First-principles data

1. gas-phase reaction YCl2Br → YCl2 + Br: PBE0-D3(BJ) Y-Br distance to the leaving ligand in the reactant 2.586 Å, total Wiberg-Mayer bond order to the leaving ligand 0.97, relaxed force constant of the bond that breaks 166 N/m, Bader charge on the leaving ligand in the reactant -0.70 e, electronic dissociation energy to unrelaxed fragments 461 kJ/mol